crystal, space group, case, experiment, functional, remark, result
V3BiSb, R-3m, -, -, MS2, doubtful: it includes the strain energy of another functional's geometry, E_f -0.09 eV atom⁻¹
Pd, Fm-3m, "(111) surface, 13.7 Å film", "bulk Pd (Fm-3m): band gap 0 eV (a metal, no gap)", optB88-vdW, -, computed band gap Eg 0.00 eV
Li3LaCSe(11-20) slab, P3m1, 8.1-Å-thick slab, -, DFT-PBE, -, surface energy 0.48 J/m2
KPbBr3, Amm2, -, -, DFT-PBEsol, -, E_f -1.35 eV atom⁻¹
In3Al2P3As2, R3m, -, -, PET-OMat-S (machine-learned potential), -, V/N 25.2 Å³/atom
SrAuSi3(100) slab, I4mm, 6.6-Å-thick slab, -, r²SCAN+D3(BJ), doubtful: it includes the strain energy of another functional's geometry, surface energy 1.01 J/m2
wurtzite InAs(10-10) slab, P6_3mc, 11.3-Å-thick slab, InAs (F-43m): ionisation energy 5.3 eV (photoemission threshold), DFT-PBE, -, ionisation energy 4.87 eV
TaMoCN, P3m1, -, -, DFT-PBE, -, N(E) within ~0.4 eV of EF 0.344 states/eV per atom